compound; case; functional; remark; result
AlN(101̄0) slab with each top Al terminated by a single NH₂ and each top N by a single H; "Cl atom (bonded to Si; accepting an H bond from N; one of 2 alike) of intact adsorbed SiH2Cl2, areal coverage of 1.08 per square nanometer"; PBEsol ΔSCF on r2SCAN+rVV10 geometries; "not checked against measurements; partly dissociated, with a bond stretched by over 18%"; Cl 2p3/2 core-level shift (CLS) from the line of Cl bound to Si in gas-phase SiH₂Cl₂ -4.72 eV
F/a-HfO₂ at 6.7 F atoms nm⁻²; "Cl atom (bonded to Ta; one of 3 alike) of intact adsorbed TaCl5, areal coverage of 0.84 per square nanometer"; HSE06 ΔSCF on r2SCAN+rVV10 geometries; "not checked against measurements; one small patch, and a learned potential made the glass; the surface is metastable, as it has a lower form"; Cl 2p3/2 chemical shift referenced to gas-phase TaCl₅, mean of 5 Cl bonded to Ta -0.36 eV
(101) surface of α-cristobalite SiO₂ with a single-silanol density of 4.9 nm⁻²; "Cl atom (in Cl2H2NV; bonded to V; one of 2 alike) of the adsorbed product of the step O-VCl3* + NH3 → O-VCl2(NH2)* + HCl (earlier: VCl4 binds at O-H and loses Cl as HCl), areal coverage of 0.61 per square nanometer"; HSE06 ΔSCF on r2SCAN+rVV10 geometries; "not checked against measurements; the product may have lower forms"; Cl 2p3/2 core-level shift (CLS) from the line of Cl bound to H in gas-phase HCl -2.44 eV
bare wurtzite ZnO(101̄0) surface; "Cl atom (in Cl3Si; bonded to Si, and to Zn of the surface) of the adsorbed product of the step SiCl3* → SiCl2* + Cl* (earlier: Si2Cl6 dissociates at its bond to SiCl3; SiCl3 = trichlorosilyl), areal coverage of 0.75 per square nanometer"; PBEsol ΔSCF on r2SCAN+rVV10 geometries; "not checked against measurements; the product may have lower forms"; Cl 2p3/2 core-level shift (CLS) from the line of Cl bound to Si in gas-phase Si₂Cl₆ -1.79 eV
(010)-oriented β-Ga₂O₃ with a hydroxylated surface (terminal OH: 5.8 × 10¹⁴ cm⁻², bridging OH: 5.8 × 10¹⁴ cm⁻²); "Cl atom (in Cl3Ti; bonded to Ti; accepting an H bond from O) of the adsorbed product of the step O-H* + TiCl4 → O-TiCl3* + HCl, areal coverage of 0.73 per square nanometer"; PBEsol ΔSCF on r2SCAN+rVV10 geometries; "not checked against measurements; the product may have lower forms"; Cl 2p3/2 core-level shift (CLS) from the line of Cl bound to Ti in gas-phase TiCl₄ -2.10 eV
bare Al(111) surface; Cl atom (bonded to Al of the surface) of the adsorbed product of the step TiCl4 → TiCl3* + Cl*, areal coverage of 0.91 per square nanometer; r2SCAN ΔSCF on r2SCAN+rVV10 geometries; "not checked against measurements; the product may have lower forms"; "Cl 2p3/2 binding energy shift relative to Cl bonded to Ti in gas-phase TiCl₄ (work function of the adsorbate-free surface added) -3.84 eV; Cl 2p3/2 BE shift, initial-state part (adsorbate-free surface WF added, reference: Cl bonded to Ti in gas-phase TiCl₄) -1.77 eV; electronic relaxation part of the work-function-corrected chlorine 2p3/2 XPS shift vs. Cl attached to Ti in TiCl₄ vapour (Φ of the adsorbate-free surface added) -2.07 eV"
adsorbate-free In₂O₃(111) in the bixbyite structure; Cl atom (bonded to O of the surface) of reacted Cl2 (split into Cl (on O) and Cl (on In)), areal coverage of 0.56 per square nanometer; HSE06 ΔSCF on r2SCAN+rVV10 geometries; "not checked against measurements; other products may be lower; less sure, as electrons probably drifted into a level that the hole pulls down"; Cl 2p3/2 core-level shift (CLS) from Cl bonded to Cl in the free Cl₂ molecule -2.27 eV
bare Co(0001); "Cl atom (in Cl2Ti; bonded to Ti, and to Co of the surface; one of 2 alike) of the adsorbed product of the step TiCl3* → TiCl2* + Cl* (earlier: TiCl4 dissociates at its bond to Cl), coverage 1.19 per nm²"; RPBE ΔSCF on r2SCAN+rVV10 geometries; "not checked against measurements; the product may have lower forms"; Cl 2p3/2 binding energy shift relative to Cl bonded to Ti in gas-phase TiCl₄ (work function of the adsorbate-free surface added) -2.61 eV